Calculated properties

octafluorocyclobutane adsorbed on fluorinated bixbyite In2O3(111), with 3.4 bridging F per nm² (coverage 0.56 per nm², intact) was studied in r²SCAN+rVV10 (remark: not checked against measurements), where its ΔE_ads (negative means binding) equals -0.61 eV.
SiC (polytype 4H, P63mc) with 3.8×10²⁰ cm⁻³ of N impurities at 0.781% occupancy of the Si sublattice (neutral dopant in a periodic supercell, quasi-cubic site with 4 C neighbors, undoped r2SCAN lattice parameters, Cs site symmetry, without SOC) was studied in LAK on r²SCAN geometries (remark: not checked against measurements; another form is close in energy, and other methods may prefer it), where its projection of the CBM state onto N equals 1.1 % and its Ec(minority spin) − Ec(majority spin) equals 0.011 eV.
Within LAK on r²SCAN geometries, an O atom (bonded to 3 Ga; 3.67 Å from the defect) at interstitial H (charge -1; as a hydroxyl; nearest metals Ga at 2.5 Å, Ga at 2.5 Å, Ga at 2.5 Å, Zn at 2.6 Å and Ga at 3.2 Å) in a-Ga-Zn-O (cation ratio Ga:Zn = 5:1) (remark: such values missed their lab check; a learned potential made the glass; metals trap two of the electrons) is found to have a C_Q (e²qQ/h) of ¹⁷O of 4.51 MHz.
Within ωB97X-D3(BJ), the entrance-channel complex of the gas-phase AlH(CH₃)₂ + TiCl₄ → AlH(CH₃)Cl + Ti(CH₃)Cl₃ exchange reaction (singlet state) is found to have an entropy relative to the separated reactants at 298 K and 1 bar of -159.8 J/(mol K), a length of the extra aluminum-titanium bond connecting the two reaction partners of 3.02 angstrom, an order of the additional aluminum-titanium bond between the two reacting species from Mayer analysis of 0.21, a length of the extra hydrogen-titanium bond connecting the two reaction partners of 1.83 angstrom, an order of the additional hydrogen-titanium bond between the two reacting species from Mayer analysis of 0.52 and a sum of Hirshfeld atomic charges Σq over the fragment from reactant 1 of 0.00 e.
Within r²SCAN with semicore states, an O atom (bonded to 2 Ga and 1 Zn at 1.82 to 1.98 Å) in amorphous In-Ga-Zn-O (In:Ga:Zn = 1:2:1) (defect-free, melt-quenched sample 6) (remark: such values missed their lab check; a learned potential made the glass) is found to have a C_Q (e²qQ/h) of ¹⁷O of 5.94 MHz.
the Sn_Ni substitutional defect at the (011) twin boundary of MnP-type NiSi (GB solute coverage = 1.51 atoms nm⁻²) was studied in DFT-PBEsol (remark: not checked against measurements), where its segregation energy from the same sort of site in bulk NiSi (negative if bound) at the most stable site equals -0.91 eV.
Within HSE06 (partly with r²SCAN force constants) + T-matrix and Boltzmann transport, Ti on C's site in 3C-SiC (F-43m) (charge +1, 1 unpaired electron, Ti relaxed off the site, like an interstitial beside a vacancy, no free-carrier scattering, 1e20 defects/cm³) (remark: the same calculation in r2SCAN missed its lab check on dopants that give free carriers; the defect's scattering is probably a little low; leaves out scattering by the defect's spin or reorientation; may not be converged in the phonon mesh; from a small supercell, whose images affect the defect strongly) is found to have a κ_lat(200 K) of 275 W/m-K, a κ_lat(400 K) of 151 W/m-K and a κ_lat(600 K) of 110 W/m-K.
Within r²SCAN+rVV10, a shorted capacitor of wurtzite Al0.67Sc0.33N (0001) between Mo(110) electrodes (8 cation planes thick, ordered alloy with zigzag chains of the rarer cation, bcc Mo strained to fit the film, abrupt single-domain model, with 1/3 H added for each outermost cation at its top interface, polarized toward the top interface, planes counted from the interface that the polarization points away from) (remark: not checked against measurements) is found to have a Fermi-level density of states of cation layer 7 of 0.011 per eV per cation and a Fermi-level density of states of cation layer 8 of 0.047 per eV per cation.